DFT results

Within GGA-PBEsol, Mg1 S1 Se1 Zn1 (R3m) (-2.4% biaxial strain in the (10-10) plane, other dimensions held) is found to have an E_strained − E_unstrained of 12.98 meV per atom and an average of the two in-plane principal stresses (tension taken as positive) of -3.686 GPa. Lu1 Nb1 O8 Si2 (I-4m2) was studied in GGA-PBEsol, where its mean atomic volume equals 10.8 Å^3/atom. Co2 Pt1 Ti1 (P4/mmm) (-2.25% biaxial strain in the (001) plane) was studied in PBEsol+SOC, where its net spin moment equals 0.45 μB/atom. Within HISS, Hg3 Se1 Te3 Zn1 (Pmm2) (+0.8% biaxial strain in the (001) plane) is found to have a calculated min. direct gap of 0.661 eV, an E_strained − E_unstrained of 0.720 meV per atom and an average of the two in-plane principal stresses (tension taken as positive) of 0.489 GPa. Within r²SCAN, Ge1 N2 Na2 (I4/mmm) is found to have a mean atomic volume of 16.3 Å^3/atom. Within HSE, Ba2AlSbO6 (Fm-3m) is found to have an average electron effective mass of 0.28 m₀. Within DFT-LDA, Ga3 N2 P1 (I-4m2) is found to have a mean atomic volume of 13.7 Å^3/atom. Within GGA-PBEsol, N1 Zr2 (Pnnm) is found to have a unit-cell parameter a of 5.355 Å, a lattice constant b of 5.382 Å, a unit cell dimension c of 3.274 Å, a density of 6.915 g/cm3 and a mean NN distance of 2.249 Å. sodium gallate (R-3m) was studied in DFT-LDA (remark: without LO-TO splitting), where its highest phonon wavenumber at q = 0 (without LO–TO splitting) equals 573 cm⁻¹. Within GGA-PBEsol, K2 O2 Pd1 (Cmc2_1) (remark: doubtful) is found to have an average electron effective mass of 2.03 m₀. In3GaP3As (Pm) (-2.25% biaxial strain in the (001) plane) was studied in r²SCAN, where its lowest zone-centre optic mode frequency (negative when imaginary) equals 55.79 cm⁻¹. Within PET-OMAD-S (machine-learned potential), As2 In1 P2 Tl3 (C2) is found to have a lowest zone-centre optic mode frequency (negative when imaginary) of 40.85 cm⁻¹.